| Compound | Symmetry | Theory | V/N [Å³ per atom] |
|---|---|---|---|
| Mo-Al compound MoAl | R3̄m, No. 166 | GGA-PBEsol | 15.3 |